Relaxed structures from a DFT study of the ligand transfer Cl* + Si(CH3)3(NMe2) → NMe2* + SiCl(CH3)3, which hands NMe2 to a top Hf atom (originally bonded to 4 O and 3 Cl) on chlorinated monoclinic HfO2(-111), with 9.2 Cl per nm²

They can include metastable forms and reference structures, such as a clean host or a free molecule. Learned potentials proposed many of the starting structures, and made any amorphous part.

A slab (C5Cl24H15Hf36NO60Si), relaxed in r2SCAN+rVV10 with the first 42 atoms held:
142
Lattice="11.8704 0 0 -4.9449 11.0328 0 0 0 30" pbc="T T F"
Cl 4.511 2.11 6
Cl -1.092 5.788 6.001
Cl 5.171 9.465 6
Cl -0.351 2.509 6.469
Cl 5.913 6.187 6.468
Cl 0.31 9.863 6.469
Cl 7.944 3.608 6.684
Cl 2.34 7.286 6.684
Cl -3.265 10.963 6.684
Cl 7.888 0.628 6.99
Cl 2.283 4.305 6.99
Cl -3.322 7.982 6.99
O 10.39 0.469 8.192
Hf 9.594 2.335 8.177
O 4.785 4.146 8.191
Hf 3.989 6.012 8.177
O -0.821 7.824 8.192
Hf -1.616 9.69 8.177
Hf 3.752 2.41 8.281
Hf -1.853 6.087 8.281
Hf 4.413 9.765 8.281
O 4.139 0.48 8.472
O -1.466 4.158 8.473
O 4.799 7.835 8.473
Hf 6.124 0.074 8.667
Hf 0.519 3.752 8.666
Hf 6.784 7.429 8.666
O 1.78 2.051 8.759
O 8.045 5.729 8.76
O 2.44 9.406 8.759
Hf 0.452 0.42 8.874
Hf 6.717 4.098 8.874
Hf 1.112 7.775 8.874
O 5.896 2.092 9.122
O 0.29 5.77 9.121
O 6.556 9.447 9.121
O -0.585 2.196 9.509
O 5.681 5.873 9.509
O 0.076 9.551 9.509
O 8.383 2.891 9.671
O 2.777 6.569 9.671
O -2.828 10.246 9.671
O 3.76 2.921 10.388
O -1.846 6.599 10.388
O 4.42 10.277 10.389
O 6.624 0.19 10.748
O 1.019 3.867 10.747
O 7.284 7.546 10.747
O 0.23 0.289 10.986
O 6.495 3.966 10.985
O 0.89 7.644 10.985
Hf 5.439 2.032 11.283
Hf -0.167 5.71 11.282
Hf 6.099 9.388 11.284
O 4.852 7.765 11.45
O 4.192 0.409 11.452
O -1.414 4.087 11.451
Hf -0.273 2.315 11.622
Hf 5.993 5.993 11.623
Hf 0.388 9.67 11.622
Hf 8.527 3.477 11.668
Hf 2.923 7.155 11.667
Hf -2.683 10.831 11.668
O 9.672 1.692 11.828
O 4.067 5.369 11.829
O -1.538 9.046 11.829
Hf 8.43 0.062 11.982
Hf 2.824 3.739 11.98
Hf -2.782 7.416 11.982
O 1.755 1.819 12.295
O 8.019 5.498 12.296
O 2.416 9.175 12.295
O 7.239 1.908 12.517
O 1.634 5.586 12.514
O -3.973 9.262 12.518
O 4.499 2.845 12.882
O -1.11 6.518 12.882
O 5.157 10.199 12.885
O -0.121 2.906 13.642
O 6.141 6.586 13.643
O 0.539 10.259 13.641
O 3.243 7.263 13.75
O 8.845 3.587 13.752
O -2.369 10.938 13.751
O 7.976 -0.001 14.146
O 2.373 3.679 14.142
O -3.235 7.356 14.148
Hf 1.548 1.677 14.411
Hf 7.811 5.356 14.415
Hf 2.211 9.031 14.412
O 0.208 0.058 14.508
O 6.473 3.734 14.505
O 0.868 7.414 14.503
Hf 7.733 2.021 14.573
Hf 2.128 5.7 14.567
Hf -3.482 9.377 14.575
O 9.717 1.623 14.804
O 4.112 5.301 14.815
O -1.496 8.978 14.809
Hf 4.501 3.369 14.987
Hf -1.103 7.047 14.986
Hf 5.161 10.724 14.992
O 3.466 1.627 15.104
Hf -1.354 3.444 15.135
O -2.143 5.308 15.12
Hf 4.917 7.12 15.143
O 4.128 8.982 15.117
Hf -0.692 10.798 15.133
Cl 5.982 1.473 16.268
Cl 0.383 5.137 16.258
Cl 6.646 8.827 16.283
Cl 0.307 2.162 16.607
Cl 6.582 5.847 16.603
Cl 0.978 9.529 16.604
Cl 8.59 3.26 16.811
Cl 2.969 6.941 16.801
Cl -2.615 10.621 16.81
Cl 9.363 0.001 17.28
Cl 3.759 3.654 17.28
Cl -1.778 7.349 17.289
H 8.409 5.575 18.955
H 4.325 8.377 19.013
H -3.581 8.936 19
H 4.314 5.961 19.108
H 5.684 9.28 19.675
H 5.695 5.094 19.77
N 5.893 7.189 19.756
C 5.073 8.387 19.813
C 5.082 5.989 19.887
C 8.39 5.684 20.04
C -3.546 8.776 20.078
H -2.443 5.759 20.379
H -2.493 8.719 20.363
H 7.974 4.771 20.471
Si 7.439 7.205 20.564
H -3.972 9.654 20.569
H 4.526 8.49 20.766
H 4.564 5.926 20.859
C 7.252 7.17 22.431
H 6.742 6.264 22.765
H 6.678 8.027 22.792
H 8.227 7.198 22.926

A slab (C5Cl24H15Hf36NO60Si), relaxed in r2SCAN+rVV10 with the first 42 atoms held:
142
Lattice="11.8704 0 0 -4.9449 11.0328 0 0 0 30" pbc="T T F"
Cl 4.511 2.11 6
Cl -1.092 5.788 6.001
Cl 5.171 9.465 6
Cl -0.351 2.509 6.469
Cl 5.913 6.187 6.468
Cl 0.31 9.863 6.469
Cl 7.944 3.608 6.684
Cl 2.34 7.286 6.684
Cl -3.265 10.963 6.684
Cl 7.888 0.628 6.99
Cl 2.283 4.305 6.99
Cl -3.322 7.982 6.99
O 10.39 0.469 8.192
Hf 9.594 2.335 8.177
O 4.785 4.146 8.191
Hf 3.989 6.012 8.177
O -0.821 7.824 8.192
Hf -1.616 9.69 8.177
Hf 3.752 2.41 8.281
Hf -1.853 6.087 8.281
Hf 4.413 9.765 8.281
O 4.139 0.48 8.472
O -1.466 4.158 8.473
O 4.799 7.835 8.473
Hf 6.124 0.074 8.667
Hf 0.519 3.752 8.666
Hf 6.784 7.429 8.666
O 1.78 2.051 8.759
O 8.045 5.729 8.76
O 2.44 9.406 8.759
Hf 0.452 0.42 8.874
Hf 6.717 4.098 8.874
Hf 1.112 7.775 8.874
O 5.896 2.092 9.122
O 0.29 5.77 9.121
O 6.556 9.447 9.121
O -0.585 2.196 9.509
O 5.681 5.873 9.509
O 0.076 9.551 9.509
O 8.383 2.891 9.671
O 2.777 6.569 9.671
O -2.828 10.246 9.671
O 3.76 2.921 10.388
O -1.845 6.599 10.388
O 4.42 10.277 10.389
O 6.625 0.191 10.748
O 1.018 3.868 10.747
O 7.284 7.545 10.747
O 0.229 0.289 10.986
O 6.495 3.967 10.986
O 0.89 7.645 10.986
Hf 5.439 2.032 11.282
Hf -0.166 5.71 11.282
Hf 6.098 9.388 11.284
O 4.192 0.41 11.452
O -1.413 4.087 11.452
O 4.853 7.765 11.45
Hf -0.273 2.315 11.623
Hf 5.992 5.993 11.624
Hf 0.388 9.67 11.622
Hf 8.528 3.477 11.668
Hf 2.923 7.155 11.667
Hf -2.682 10.833 11.666
O 9.672 1.692 11.831
O 4.067 5.37 11.829
O -1.538 9.046 11.829
Hf 8.43 0.061 11.983
Hf 2.824 3.74 11.98
Hf -2.782 7.417 11.98
O 1.755 1.82 12.296
O 8.019 5.498 12.296
O 2.416 9.175 12.296
O 7.239 1.908 12.518
O 1.634 5.587 12.514
O -3.973 9.263 12.516
O 4.499 2.848 12.881
O -1.109 6.519 12.883
O 5.157 10.197 12.886
O -0.123 2.904 13.644
O 6.14 6.584 13.645
O 0.539 10.259 13.641
O -2.367 10.939 13.748
O 8.846 3.586 13.753
O 3.243 7.265 13.75
O 7.975 0.001 14.149
O 2.371 3.679 14.142
O -3.233 7.357 14.144
Hf 1.548 1.677 14.412
Hf 7.812 5.357 14.413
Hf 2.21 9.031 14.412
O 0.207 0.059 14.506
O 6.475 3.735 14.509
O 0.867 7.415 14.504
Hf 7.732 2.023 14.573
Hf 2.129 5.7 14.569
Hf -3.481 9.378 14.57
O 9.715 1.622 14.816
O 4.112 5.301 14.813
O -1.495 8.978 14.812
Hf 4.501 3.37 14.985
Hf -1.104 7.047 14.985
Hf 5.161 10.724 14.995
O 3.47 1.627 15.099
Hf -1.354 3.444 15.139
O -2.144 5.308 15.12
Hf 4.914 7.122 15.147
O 4.122 8.985 15.124
Hf -0.692 10.798 15.133
Cl 5.984 1.473 16.269
Cl 0.379 5.14 16.259
Cl 6.647 8.819 16.263
Cl 0.312 2.167 16.607
Cl 6.575 5.837 16.604
Cl 0.978 9.528 16.607
Cl 8.593 3.264 16.821
Cl 2.966 6.934 16.797
Cl -2.619 10.627 16.802
Cl 3.75 3.651 17.275
Cl -1.796 7.343 17.292
Cl 4.461 11.025 17.298
H -3.721 8.85 18.74
H 8.015 5.815 19.092
H 3.867 5.887 19.254
H 3.517 8.278 19.253
H 6.945 9.9 19.493
H 5.458 5.217 19.595
N 5.334 7.316 19.72
C 7.67 9.106 19.685
C 4.751 5.992 19.889
H 4.773 9.342 19.876
C 4.337 8.348 19.976
C 7.979 6.09 20.148
H -3.425 9.517 20.338
H 9.004 6.313 20.456
Si 6.901 7.585 20.451
H 7.647 5.22 20.719
H 4.431 5.794 20.927
H 3.895 8.266 20.983
C 6.732 7.843 22.301
H 6.163 8.746 22.534
H 6.226 6.999 22.778
H 7.713 7.944 22.772

A slab (C5Cl24H15Hf36NO60Si), relaxed in r2SCAN+rVV10 with the first 42 atoms held:
142
Lattice="11.8704 0 0 -4.9449 11.0328 0 0 0 30" pbc="T T F"
Cl 4.511 2.11 6
Cl -1.092 5.788 6.001
Cl 5.171 9.465 6
Cl -0.351 2.509 6.469
Cl 5.913 6.187 6.468
Cl 0.31 9.863 6.469
Cl 7.944 3.608 6.684
Cl 2.34 7.286 6.684
Cl -3.265 10.963 6.684
Cl 7.888 0.628 6.99
Cl 2.283 4.305 6.99
Cl -3.322 7.982 6.99
O 10.39 0.469 8.192
Hf 9.594 2.335 8.177
O 4.785 4.146 8.191
Hf 3.989 6.012 8.177
O -0.821 7.824 8.192
Hf -1.616 9.69 8.177
Hf 3.752 2.41 8.281
Hf -1.853 6.087 8.281
Hf 4.413 9.765 8.281
O 4.139 0.48 8.472
O -1.466 4.158 8.473
O 4.799 7.835 8.473
Hf 6.124 0.074 8.667
Hf 0.519 3.752 8.666
Hf 6.784 7.429 8.666
O 1.78 2.051 8.759
O 8.045 5.729 8.76
O 2.44 9.406 8.759
Hf 0.452 0.42 8.874
Hf 6.717 4.098 8.874
Hf 1.112 7.775 8.874
O 5.896 2.092 9.122
O 0.29 5.77 9.121
O 6.556 9.447 9.121
O -0.585 2.196 9.509
O 5.681 5.873 9.509
O 0.076 9.551 9.509
O 8.383 2.891 9.671
O 2.777 6.569 9.671
O -2.828 10.246 9.671
O 3.76 2.92 10.388
O -1.846 6.599 10.388
O 4.42 10.277 10.389
O 6.624 0.19 10.748
O 1.019 3.867 10.747
O 7.284 7.546 10.747
O 0.229 0.289 10.986
O 6.495 3.966 10.986
O 0.889 7.645 10.985
Hf 5.439 2.032 11.283
Hf -0.167 5.71 11.282
Hf 6.098 9.388 11.284
O 4.852 7.765 11.45
O 4.192 0.409 11.452
O -1.414 4.087 11.451
Hf -0.273 2.315 11.622
Hf 5.992 5.993 11.623
Hf 0.388 9.67 11.622
Hf 8.527 3.478 11.668
Hf 2.923 7.156 11.667
Hf -2.683 10.831 11.668
O 9.672 1.692 11.828
O 4.067 5.369 11.829
O -1.538 9.046 11.829
Hf 8.43 0.062 11.982
Hf 2.824 3.739 11.98
Hf -2.782 7.416 11.982
O 1.755 1.819 12.295
O 8.018 5.498 12.296
O 2.416 9.175 12.295
O 7.239 1.907 12.517
O 1.633 5.587 12.514
O -3.973 9.262 12.518
O 4.498 2.845 12.882
O -1.11 6.518 12.882
O 5.157 10.199 12.885
O -0.122 2.906 13.642
O 6.141 6.586 13.643
O 0.539 10.259 13.642
O 3.243 7.263 13.75
O 8.845 3.587 13.752
O -2.369 10.938 13.75
O 7.975 -0.001 14.147
O 2.372 3.679 14.142
O -3.236 7.356 14.148
Hf 1.548 1.677 14.411
Hf 7.811 5.356 14.416
Hf 2.211 9.031 14.412
O 0.207 0.058 14.508
O 6.473 3.734 14.505
O 0.868 7.414 14.503
Hf 7.732 2.022 14.573
Hf 2.128 5.7 14.567
Hf -3.482 9.377 14.574
O 9.717 1.623 14.805
O 4.112 5.301 14.814
O -1.496 8.978 14.809
Hf 4.5 3.369 14.987
Hf -1.103 7.047 14.986
Hf 5.161 10.724 14.993
O 3.467 1.627 15.104
Hf -1.354 3.444 15.135
O -2.143 5.308 15.12
Hf 4.917 7.12 15.143
O 4.127 8.983 15.118
Hf -0.692 10.798 15.133
Cl 5.983 1.473 16.269
Cl 0.383 5.138 16.258
Cl 6.646 8.825 16.28
Cl 0.308 2.162 16.606
Cl 6.581 5.846 16.603
Cl 0.977 9.528 16.604
Cl 8.59 3.26 16.812
Cl 2.968 6.941 16.8
Cl -2.616 10.621 16.809
Cl 9.37 -0.001 17.282
Cl 3.758 3.654 17.279
Cl -1.781 7.351 17.29
H 8.371 5.611 18.945
H -3.689 8.937 18.946
H 4.175 8.365 19.096
H 4.205 5.957 19.154
H 5.556 9.284 19.688
H 5.616 5.097 19.758
N 5.796 7.194 19.753
C 5 5.986 19.905
C 4.965 8.383 19.856
C 8.312 5.707 20.029
C -3.645 8.796 20.027
H -2.589 8.752 20.304
H 7.876 4.792 20.434
H -2.535 5.773 20.407
Si 7.352 7.227 20.542
H -4.073 9.679 20.506
H 4.468 8.475 20.837
H 4.518 5.911 20.894
C 7.178 7.216 22.41
H 6.666 6.315 22.758
H 6.608 8.078 22.763
H 8.155 7.246 22.9

A slab (C2Cl23H6Hf36NO60), relaxed in r2SCAN+rVV10 with the first 42 atoms held:
128
Lattice="11.8704 0 0 -4.9449 11.0328 0 0 0 30" pbc="T T F"
Cl 4.511 2.11 6
Cl -1.092 5.788 6.001
Cl 5.171 9.465 6
Cl -0.351 2.509 6.469
Cl 5.913 6.187 6.468
Cl 0.31 9.863 6.469
Cl 7.944 3.608 6.684
Cl 2.34 7.286 6.684
Cl -3.265 10.963 6.684
Cl 7.888 0.628 6.99
Cl 2.283 4.305 6.99
Cl -3.322 7.982 6.99
O 10.39 0.469 8.192
Hf 9.594 2.335 8.177
O 4.785 4.146 8.191
Hf 3.989 6.012 8.177
O -0.821 7.824 8.192
Hf -1.616 9.69 8.177
Hf 3.752 2.41 8.281
Hf -1.853 6.087 8.281
Hf 4.413 9.765 8.281
O 4.139 0.48 8.472
O -1.466 4.158 8.473
O 4.799 7.835 8.473
Hf 6.124 0.074 8.667
Hf 0.519 3.752 8.666
Hf 6.784 7.429 8.666
O 1.78 2.051 8.759
O 8.045 5.729 8.76
O 2.44 9.406 8.759
Hf 0.452 0.42 8.874
Hf 6.717 4.098 8.874
Hf 1.112 7.775 8.874
O 5.896 2.092 9.122
O 0.29 5.77 9.121
O 6.556 9.447 9.121
O -0.585 2.196 9.509
O 5.681 5.873 9.509
O 0.076 9.551 9.509
O 8.383 2.891 9.671
O 2.777 6.569 9.671
O -2.828 10.246 9.671
O 3.753 2.941 10.392
O -1.833 6.604 10.381
O 4.433 10.276 10.377
O 6.616 0.202 10.732
O 7.298 7.551 10.742
O 1.016 3.867 10.752
O 0.232 0.29 10.991
O 6.499 3.959 10.997
O 0.884 7.65 10.985
Hf 6.135 9.347 11.236
Hf 5.419 2.064 11.292
Hf -0.156 5.712 11.283
O 4.862 7.773 11.43
O 4.186 0.421 11.451
O -1.403 4.068 11.47
Hf -0.271 2.312 11.637
Hf 0.369 9.67 11.617
Hf 8.535 3.463 11.67
Hf 5.995 5.995 11.685
Hf 2.931 7.181 11.687
Hf -2.683 10.847 11.667
O -1.549 9.057 11.842
Hf 8.376 0.054 11.913
O 9.678 1.651 11.867
O 4.051 5.392 11.872
Hf 2.822 3.774 11.986
Hf -2.779 7.398 11.973
O 1.756 1.848 12.318
O 8.111 5.455 12.253
O 2.395 9.208 12.263
O 7.217 1.889 12.523
O 1.626 5.609 12.51
O -3.974 9.273 12.507
O 4.51 2.893 12.897
O -1.106 6.522 12.873
O 5.126 10.111 12.86
O 6.183 6.43 13.6
O 0.534 10.275 13.645
O -0.165 2.835 13.691
O 8.84 3.476 13.781
O 3.188 7.368 13.762
O -2.355 10.969 13.758
O -3.229 7.378 14.142
O 3.062 10.992 14.083
O 2.435 3.775 14.159
O 0.204 0.077 14.422
Hf 1.546 1.703 14.427
Hf 7.723 5.369 14.372
Hf 2.18 9.036 14.41
O 0.814 7.453 14.522
Hf -3.456 9.387 14.545
Hf 7.703 1.983 14.564
O 6.462 3.718 14.585
Hf 2.172 5.808 14.569
O -1.494 8.994 14.84
Hf 5.159 10.609 14.753
Hf 4.468 3.497 15.028
Hf -1.15 7.024 14.975
O 9.652 1.464 15.091
O 3.473 1.7 15.121
O -2.194 5.276 15.092
Hf -0.698 10.842 15.132
Hf -1.423 3.402 15.178
O 4.108 5.482 15.199
O 4 9.054 15.519
Cl 0.316 5.01 16.112
Cl 6 1.458 16.278
Hf 4.709 7.236 16.255
Cl 6.651 9.065 16.306
Cl 0.295 2.088 16.645
Cl 0.945 9.573 16.615
Cl 6.889 5.953 16.664
Cl -2.582 10.655 16.825
Cl 8.625 3.201 16.935
Cl 2.388 6.866 16.968
Cl -1.694 7.315 17.319
Cl 3.916 3.59 17.413
H 4.384 9.63 18.02
N 4.892 7.584 18.212
H 5.213 5.588 18.808
C 4.524 8.866 18.788
C 4.973 6.56 19.236
H 3.579 8.788 19.342
H 5.299 9.216 19.481
H 4.015 6.464 19.763
H 5.746 6.817 19.971
